compound  case  functional  remark  magnitude of the electrostatic potential step across a lone α-In2Se3 layer on this lattice [V]
a bilayer of α-In2Se3 (fourfold side down) on α-In2Se3 (fourfold side up) sliding from AcBbA BcCaB to AcBbA CaAbC stacking  under a vertical pressure of 8 GPa, sites lettered from the bottom, anions in capitals  r2SCAN+rVV10  not checked against measurements  1.364